Computed values

According to r²SCAN, Cu3Au-type Pt3In (311) (7.2 Å thin film) has a density of states N(E) averaged over approximately EF ± 0.2 eV of 0.760 states/eV per atom.
According to WC, V3Te in Pm-3n has an E_form of -0.12 eV/atom.
At the r²SCAN level, a neutral Rh interstitial in SrRh2P2 in P3221 (30-atom cell, from the pure elements) shows an E_form of 1.30 eV.
At the r²SCAN level, Sc2Zr2N3 in C2/m shows a shortest interatomic distance d_min of 2.195 Å.
According to LDA, the W_Ag defect in Ag (substituted fraction x = 1/27) (remark: doubtful: it includes the strain energy of another functional's geometry) has an energy of substitution of 3.58 eV.
According to HSE, Ca substituting for Mg (site 2 of 2) in Mg2ZnWO6 in R3 (1 in 8) has a computed largest spacing between adjacent energy levels near the Fermi level of 4.517 eV and a computed occupied-unoccupied gap of 4.517 eV.
At the HSE level, KAg2SbSe4 (100) in I-42m (17.5 Å thin film) shows an electron affinity χ of 4.10 eV.
At the GGA-PBEsol level, In2HfO5 (001) in Cmcm (5.4 Å thin film) shows an electron affinity χ of 4.14 eV.
According to OFR2, the Re_Ti defect in TiCu2Al in Fm-3m (substituted fraction x = 1/8) (remark: doubtful: it includes the strain energy of another functional's geometry) has an energy of substitution of 2.65 eV.
According to HSE, the Li_Mg defect (site 1 of 2) in MgBiO3 in R3 (substituted fraction x = 1/8) has a computed largest spacing between adjacent energy levels near the Fermi level of 1.495 eV, a computed occupied-unoccupied gap of 0.000 eV, a M_tot per cell of 1 μ_B and a maximum local spin moment of 0.079 μ_B.
At the vdW-DF3-opt2 level, La3Rh2NiSn3 in P-62m shows a computed energy band gap of 0.00 eV.
At the r²SCAN level, Ti2NbZn (100) in I4/mmm (3.9 Å thin film) shows a nearest-neighbor distance averaged over all atoms of 2.671 Å, a separation of the film's two opposite outermost atomic planes of 1.857 Å and a shortest interatomic distance d_min of 2.655 Å.